First-principles data

TiAl3 [I4/mmm], interstitial H, most stable site, H next to 1 Ti and 4 Al, H taken from H2 gas by r2SCAN meta-GGA (remark: not checked against measurements) => solution energy (without zero-point energy) 0.14 eV, solution energy (with zero-point energy) 0.18 eV